Calculated properties

## (11-20) rhombohedral Pd1 Sr2 Zn1 surface (R3m), 6.6 Å slab
hybrid DFT (HSE06) results
electron work function: 2.93 eV

## monoclinic Al5 Co2 Rh2 Ru1 (Cm), substitutional Ge on the Al site (Ge_Al) (next to 6 Al, 3 Co, 4 Rh and 1 Ru), 1 in every 15 substituted
hybrid DFT (HSE06) results
density of electronic states g(E) within roughly 0.4 eV on either side of the Fermi level: 0.128 states/eV per atom

## B1 Rh2, (001) thin film, approx. thickness 8 Å, Ru instead of the outermost Rh
hybrid DFT (HSE06) results
calculated energy band gap: 0.00 eV

## Rb3NaBe2F8 (P-3m1), Li substituting for Be, 25% Li
B3LYP results
calculated largest eigenvalue gap in the neighborhood of the Fermi level: 7.620 eV
calculated highest occupied to lowest unoccupied eigenvalue gap: 0.821 eV
total spin magnetic moment of the cell: 1 μ_B
largest atomic spin magnetic moment: 0.315 μ_B

## triclinic F7 H1 O2 V4 (P1)
DFT (r2SCAN) results
bulk elastic modulus: 83 GPa

## monoclinic Br6 Ca2 Mn1 (C2/m), 2D slab, N = 2 layers
r²SCAN+rVV10 results
ionization energy: 6.81 eV

## LaRuGe (P4/nmm)
DFT-PBEsol results
density of electronic states g(E) within roughly 0.4 eV on either side of the Fermi level: 0.711 states/eV per atom

## (110) monoclinic Bi1 Ga2 In6 surface (C2/m), 8.5 Å slab
DFT-PBEsol results
γ_surf: 0.42 J/m^2

## MnAl6 (Cmcm), Sb substituting for Al (site 1 of 3), 1 in 24
optB86b-vdW results
density of electronic states g(E) within roughly 0.4 eV on either side of the Fermi level: 0.309 states/eV per atom

## hexagonal Al1 Cu6 Mg1 (P-6m2), substitutional Hg on the Al site (Hg_Al), 1 in every 6 substituted
PET-MAD-S 1.6 (machine-learned potential) results
substitutional energy: 1.41 eV

## LaInZnTe2Se (Pm)
MACE-MPA-0 (machine-learned potential) results
GH: 10.66 GPa
modulus of elasticity (Hill average): 26.14 GPa
ω_max(Γ) of the simulation cell: 172.0 1/cm
formation energy referenced to the P21/m phases of LaInZnTe3 and LaInZnSe3: 8.339 meV per atom
VRH Poisson's ratio: 0.226
vL (polycrystal): 2.407 km s⁻¹

## tetragonal As4 Cu3 Mn1 Sr2 (P-4m2)
DFT-PBEsol results
remark: not the ground state
density of electronic states g(E) within roughly 0.4 eV on either side of the Fermi level: 0.356 states/eV per atom
spin polarisation near the Fermi level: -14.22 %
GH: 40.74 GPa
modulus of elasticity (Hill average): 104.0 GPa
single-crystal elastic constant C11: 120.1 GPa
single-crystal elastic constant C12: 48.05 GPa

## (110) tetragonal Al3 Ni1 Pt1 Ru1 surface (P4mm), 4.3 Å slab
r²SCAN+rVV10 results
electron work function: 4.93 eV

## (111) cubic Nb surface (Fd-3m), 11.0 Å slab
DFT-PBEsol results
density of electronic states g(E) within roughly 0.2 eV on either side of the Fermi level: 0.865 states/eV per atom

## (010) orthorhombic Ca2 Se4 Sn1 surface (Pbam), 11.7 Å slab
DFT (r2SCAN) results
conduction band minimum below the vacuum level: 4.50 eV

## monoclinic Ca1 Ga4 O7 (C2/c), substitutional Nb on the Ca site (Nb_Ca), 1 in every 4 substituted
DFT-PBEsol results
remark: doubtful: the moment doesn't fit the electron count, so bands are partly filled on this k-mesh
total spin magnetic moment of the cell: 1.978 μ_B
largest atomic spin magnetic moment: 1.075 μ_B

## Mg2GeO4 (Fd-3m), Se substituting for O, 1 in 32
hybrid DFT (HSE06) results
calculated largest eigenvalue gap in the neighborhood of the Fermi level: 3.252 eV
calculated highest occupied to lowest unoccupied eigenvalue gap: 3.252 eV
observed: Mg2GeO4 (spinel, Fd-3m): optical gap = 5.1 eV (film, spectroscopic ellipsometry)

## HfRhPdSn (F-43m), neutral Sn vacancy, 32-atom cell
hybrid DFT (HSE06) results
density of electronic states g(E) within roughly 0.4 eV on either side of the Fermi level: 0.406 states/eV per atom

## (110) tetragonal Au2 V3 surface (I4/mmm), 8.6 Å slab
DFT (r2SCAN) results
mean NN distance: 2.513 angstrom
slab thickness between the outermost nuclei: 6.719 angstrom
shortest interatomic distance d_min: 2.366 angstrom

## RuIr6Ga (P4/mmm), Hg substituting for Ga, 1 in 4
hybrid DFT (HSE06) results
density of electronic states g(E) within roughly 0.4 eV on either side of the Fermi level: 0.497 states/eV per atom

## Pt2Ni (I41/amd), (001) surface, 5.7 Å film
r²SCAN+rVV10 results
γ_surf: 2.76 J/m^2

## cubic Al1 Cu1 Hf1 Rh1 (F-43m)
DFT-PBEsol results
volume: 15.1 Å^3/atom

## tetragonal Mg2 Pd5 Pt7 Sc2 (I-42m)
WC results
calculated energy band gap: 0.00 eV

## (110) tetragonal In1 Sn1 surface (I4_1/amd), 5.1 Å slab
BEEF-vdW results
calculated energy band gap: 0.00 eV
observed: bulk In1 Sn1 (phase not stated): band gap = 0 eV (a metal, no gap)

## YSi2 (P6/mmm)
hybrid DFT (HSE06) results
density of electronic states g(E) within roughly 0.4 eV on either side of the Fermi level: 0.441 states/eV per atom

## orthorhombic Au4 Bi1 In1 (Cmcm), substitutional Pb on the In site (Pb_In), x_Pb = 25%
hybrid DFT (HSE06) results
remark: doubtful
density of electronic states g(E) within roughly 0.4 eV on either side of the Fermi level: 0.273 states/eV per atom

## Ag5 Cu1, (010) thin film, approximately 8 Å in thickness, {11-20}-oriented with respect to the parent hexagonal axes
BEEF-vdW results
electron work function: 4.40 eV

## ZrTa2WC4 (R3m), (11-20) surface, 4.7 Å film
DFT (r2SCAN) results
density of electronic states g(E) within roughly 0.2 eV on either side of the Fermi level: 0.463 states/eV per atom

## tetragonal Cu5 O8 Zn1 (I-4m2), substitutional Cd on the Cu site (Cd_Cu) (4-fold site), 1 in every 10 substituted
hybrid DFT (HSE06) results
density of electronic states g(E) within roughly 0.4 eV on either side of the Fermi level: 0.003 states/eV per atom
total spin magnetic moment of the cell: 17 μ_B
largest atomic spin magnetic moment: 1.090 μ_B

## monoclinic Cu1 F5 Hg1 (C2/m), substitutional Al on the Hg site (Al_Hg), 1 in every 4 substituted
r²SCAN+D3(BJ)-ATM results
substitutional energy: -8.75 eV

## tetragonal Hf1 Mo1 Nb2 (P4/mmm), substitutional Cr on the Nb site (Cr_Nb), 1 in every 16 substituted
MACE-MPA-0 (machine-learned potential) results
substitutional energy: 0.53 eV

## orthorhombic Au4 Cu1 Ga2 (Pbam)
DFT-PBEsol results
volume: 16.2 Å^3/atom